Calculated properties

RhPS(21-31) surface (space group R3, no. 146)
functional: r2SCAN+rVV10
remark: may be polar
surface energy: 1.82 J/m²

Li2Cd3GeTe3Se2S(010) surface (space group P1, no. 1)
functional: r2SCAN+rVV10
remark: perhaps lowered by a distortion
surface energy: 0.41 J/m²

Au2Zn3(010) surface (space group Cmcm, no. 63)
functional: r2SCAN+rVV10
surface energy: 0.93 J/m²

ordered RbBr0.5Cl2.5(120) surface (space group Pmn2_1, no. 31)
functional: r2SCAN+rVV10
surface energy: 0.22 J/m²

Cu5Al9TiS20(01-12) surface (space group R-3m, no. 166)
functional: DFT (r2SCAN)
surface energy: 0.73 J/m²

LiMg2Ag(111) surface (space group Fm-3m, no. 225)
functional: DFT (r2SCAN)
surface energy: 0.91 J/m²

half-Heusler ScAuSn (space group F-43m), (100) surface
functional: DFT (r2SCAN)
surface energy: 1.34 J/m²

Rb2LiFeF6(110) surface (space group Fm-3m, no. 225)
functional: DFT (r2SCAN)
surface energy: 0.44 J/m²

AgAlSi2AsP3(010) surface (space group P1, no. 1)
functional: DFT (r2SCAN)
remark: may be polar
surface energy: 0.90 J/m²

Rb3ReO5(11-20) surface (space group P-3, no. 147)
functional: DFT (r2SCAN)
surface energy: 0.19 J/m²

NiAs-type MnSe(20-21) surface (space group P6_3/mmc, no. 194)
functional: DFT (r2SCAN)
surface energy: 0.60 J/m²

TiNb2(310) surface (space group P2_1/m, no. 11)
functional: r2SCAN+rVV10
surface energy: 2.64 J/m²

Sc4Se3S2(201) surface (space group C2/m, no. 12)
functional: r2SCAN+rVV10
surface energy: 0.68 J/m²

Sc3Ni2In3(10-11) surface (space group P-62m, no. 189), treated as non-magnetic
functional: DFT (r2SCAN)
surface energy: 1.36 J/m²

Cu(CO)(N2)(BF4) (space group Cm, no. 8), (100) slab
functional: r2SCAN+U+rVV10
surface energy: 0.05 J/m²

Cs2SnBr2F2(201) surface (space group Pnma, no. 62)
functional: DFT (r2SCAN)
surface energy: 0.11 J/m²